Compound, Case, Functional, Remark, Result
low-cristobalite SiO2(101) with 4.9 single silanol groups per square nanometre, "reaction O-Sn(NMe2)3* + OH → O-Sn(NMe2)2(OH)* + NMe2 (ligand's substitution by a radical; following O-H* + Sn(NMe2)4 → O-Sn(NMe2)3* + HNMe2; the grafted Sn is bonded to one O of the surface), 1.63 nm² surface cell", HSE06-D3(BJ)//r2SCAN+rVV10, not checked against measurements; an electron probably moves on adsorption; the surface has already gained unpaired spins, "pre-reaction adsorption energy, negative when bound -1.93 eV"
(111)-oriented silicon in which every top surface atom carries one F atom, "etch step (*Si)2SiF2 + H2O(g) → (*Si)SiF2(OH) + *SiH (H2O breaking the Si-Si back bond; once the site has reacted with 1 F2), 1.15 nm² surface cell", HSE06-D3(BJ)//r2SCAN+rVV10, not checked against measurements; an adsorbed atom starts beneath the surface, "initial-state adsorption energy E_ad (negative for binding) -0.28 eV; ΔE_rxn (separated reactants → product, best site found) -0.82 eV"